{"compound": "HfCr2CaO6", "space_group": "No. 146", "system": "Ni-for-Cr substitution (Ni_Cr) (site 1 of 2), sublattice concentration 1/8", "method": "HSE06", "remark": "doubtful", "calculated max. energy gap near E_F [eV]": 3.691, "calculated occupied-unoccupied gap [eV]": 0.000, "total magnetic moment per cell [μ_B]": 4, "largest single-site spin moment (m_max) [μ_B]": 2.818}